{"compound": "wurtzite GaN", "space_group": "P63mc", "system": "nearest-neighbor H_i–Be_Ga pair, charge 0, atom: N with 1 Be at 1.70 Å and 3 Ga at 1.95 to 1.97 Å, 1.7 Å from the defect", "method": "HSE06 ΔSCF on r2SCAN geometries", "remark": "such values missed their lab check", "N 1s core-level binding energy shift from the defect-free crystal [eV]": -0.19}
{"compound": "a-In–Ga–Zn–O with cation ratio In:Ga:Zn = 3:1:1", "system": "In atom (neighbours O at 2.10, 2.17, 2.18, 2.18 and 2.26 Å; nearest metal In at 3.27 Å), pristine, quenched model 8", "method": "LAK ΔSCF on r2SCAN geometries", "remark": "not checked against measurements; a learned potential made the glass", "core-electron binding energy shift ΔCEBE of In 3d from the In mean in the defect-free film [eV]": 0.45}
{"compound": "GaSb", "space_group": "F-43m", "system": "stretched along [210], otherwise unconstrained", "method": "r²SCAN", "stiffness of the softest long-wavelength acoustic mode at a tensile strain of 20% [GPa]": 3.6}
{"compound": "Si-I", "system": "nearest-neighbor O_i–In_Si pair, net spin moment: 0 μB for charge +1, 1 μB for charge 0", "method": "r²SCAN", "remark": "one charge would lose its carrier to a band; such values missed their lab check", "Franck–Condon shift dFC in charge state +1, from the geometry of charge state 0 [eV]": 0.10, "Huang–Rhys factor in charge state +1, starting from the geometry of charge state 0": 7.7, "effective phonon energy ħΩ in charge state +1, along the +1/0 configuration coordinate [meV]": 13, "Franck–Condon shift dFC in charge state 0, from the geometry of charge state +1 [eV]": 0.22, "Huang–Rhys factor in charge state 0, starting from the geometry of charge state +1": 12, "effective phonon energy ħΩ in charge state 0, along the +1/0 configuration coordinate [meV]": 17}
{"compound": "heavily vanadium-doped silicon (Fd-3m, 3.12% of sites substituted, 1.5×10²¹ cm⁻³)", "system": "regularly spaced neutral dopants, constrained to the pristine r2SCAN cell, no SO coupling", "method": "HSE06 on r2SCAN geometries", "remark": "not checked against measurements; unreliable, as the coarse k-mesh may polarize the carriers falsely; its carriers are neither clearly free nor bound", "net magnetic moment per dopant [Bohr magnetons]": 3, "local magnetic moment of V [Bohr magnetons]": 2.40, "magnetic moment on the atoms neighboring V [Bohr magnetons]": 0.00}
{"compound": "reaction Al(CH3)2Cl* → Al(CH3)Cl* + CH3* on Al-terminated θ-CuAl2(001) precovered with 1.1 iPr-amd per nm²", "system": "1.83 nm² cell, iPr-amd: N,N'-diisopropylacetamidinate", "method": "rev-vdW-DF2", "remark": "this method missed its lab check on clean surfaces' barriers", "ETS − EIS, with the adsorbed reactant as initial state [eV]": 0.47, "transition-state energy relative to the gas-phase reactant [eV]": -0.89}
{"compound": "monolayer PtS2 supported by a polar CuGaP2Se6 monolayer", "system": "√3×√3 overlayer rotated by 30° on a 1×1 polar layer strained to match it, the polar layer's out-of-plane polarization pointing into PtS2, which sits on the side holding the Cu", "method": "rev-vdW-DF2", "remark": "not checked against measurements; the polarity is only the starting one, as the polar layer doesn't keep both", "valence band offset (PtS2 VBM minus polar-layer VBM) [eV]": -0.919, "valence-band maximum (VBM) energy of PtS2 aligned to the vacuum beneath the polar layer [eV]": -5.973, "energy of the PtS2 conduction band minimum minus that of the polar layer [eV]": 0.064, "vacuum-aligned CBM of PtS2 (vacuum reference below the polar layer) [eV]": -4.337}
{"compound": "Ga dangling bond back-bonded to three N atoms near the interface of SiO2 on the polar faces of Al0.25Ga0.75N", "system": "0.6 Å into the Al0.25Ga0.75N from interface 1, the metal face, (0001), of Al0.25Ga0.75N against SiO2, total charge 0, reaction: among the atoms of Ga-H + HF, a step that breaks Ga-H and O-H and forms Al-F, Ga-O, Ga-O and H-H", "method": "HISS", "remark": "one path at one site in one model; a more direct path may be much lower; may include a change elsewhere in the stack; more than one step, with one saddle converged; not checked against measurements", "forward activation energy [eV]": 0.96, "Ea,rev [eV]": 0.20}
{"compound": "single silver atom on the (10-10) face of ruthenium", "method": "transition-state theory on r2SCAN+rVV10 with PBEsol's prefactor", "remark": "this method missed its lab check on barriers; the slab's magnetism may be an artefact", "single-path hopping rate in the second most favourable direction at 25 °C [s⁻¹]": 7.4, "single-path hopping rate in the second most favourable direction at 100 °C [s⁻¹]": 1400, "single-path hopping rate in the second most favourable direction at 250 °C [s⁻¹]": 590000, "single-path hopping rate in the second most favourable direction at 400 °C [s⁻¹]": 1.6e+07}
{"compound": "transition state for the gas-phase ligand-exchange reaction SiBr4 + GeH4 → SiHBr3 + GeH3Br", "system": "singlet pathway", "method": "ωB97X-D3(BJ)", "forming Ge–Br bond length [Å]": 2.63, "Ge–Br Mayer bond order (forming bond)": 0.48}
{"compound": "wurtzite AlN", "space_group": "P63mc", "system": "nearest-neighbor Zn_Al–Si_Al pair, charge +1, spin 1/2, about C1 symmetry, nucleus: Al with 4 N at 1.87 to 1.91 Å, 1.91 Å from the atom with the most spin", "method": "r2SCAN on HSE06 geometries", "aluminum-27 nuclear quadrupole coupling eQV_zz/h [MHz]": 4.67, "atomic spin population (Voronoi partitioning) [electrons]": -0.004}
{"compound": "β-Si3N4", "space_group": "P63/m", "system": "interstitial Ta, net spin 3 μB at charge +2 and 2 μB at charge +1", "method": "HISS", "remark": "such values missed their lab check", "Franck–Condon shift dFC in charge state +2, from the geometry of charge state +1 [eV]": 0.67, "Huang–Rhys factor in charge state +2, starting from the geometry of charge state +1": 8.5, "effective phonon energy ħΩ in charge state +2, along the +2/+1 configuration coordinate [meV]": 67, "Franck–Condon shift dFC in charge state +1, from the geometry of charge state +2 [eV]": 0.61, "Huang–Rhys factor in charge state +1, starting from the geometry of charge state +2": 8.0, "effective phonon energy ħΩ in charge state +1, along the +2/+1 configuration coordinate [meV]": 63}
{"compound": "bromellite (BeO)", "system": "B_Be, net spin moment: 0 μB for charge -3, 1 μB for charge -4, metastable defect configuration for charge -3", "method": "HSE", "remark": "the same atoms are lower as another defect; an unsure charge correction; such values missed their lab check", "FWHM at 0 K of the luminescence from hole capture by a centre of charge -4 [eV]": 0.73}
{"compound": "amorphous In-Zn-O with In:Zn = 5:1", "system": "O atom (bonded to 3 In and 1 Zn; 3.77 Å from the defect) at an O vacancy (charge +2; the missing O was bonded to 1 In and 2 Zn; nearest metals Zn at 2.0 Å, Zn at 2.1 Å, In at 2.3 Å, Zn at 3.2 Å and In at 3.6 Å)", "method": "HSE06 on r2SCAN geometries", "remark": "such values missed their lab check; a learned potential made the glass", "¹⁷O QCC (C_Q) [MHz]": -1.06}
{"compound": "MgO", "space_group": "Fm-3m", "system": "nearest-neighbor Sc_Mg–Sc_Mg pair, most favourable atomic arrangement for each defect charge", "method": "DD-r2SCAN", "remark": "the supercell may bias an open shell's anisotropy; not checked against measurements", "lowest principal elastic dipole moment at charge 0 (positive sign: defect expands the lattice) [eV]": 8.0, "intermediate eigenvalue of the elastic dipole tensor in charge state 0 (positive for lattice expansion) [eV]": 13.1, "highest principal component of the elastic dipole tensor, P_max (charge state 0, positive for expansion of the host) [eV]": 16.8}
{"compound": "Ge-I", "system": "nearest-neighbor O_i–S_Ge pair, at the measured lattice, charge +1, Cs symmetry, local vibrational mode: the highest of 3, an asymmetric Ge-O-Ge stretch", "method": "HSE", "remark": "the cell may be too small", "harmonic frequency calculated in the 64-atom host supercell with one k-point [cm-1]": 878}